DFT results

## monoclinic InGaSb$_2$Se$_2$Te$_4$ [Pm, No. 6]
LDA results
remark: doubtful: it includes the strain energy of another functional's geometry
mixing energy relative to InSbSeTe$_2$ and GaSbSeTe$_2$ in the R3m structure: 11.22 meV per atom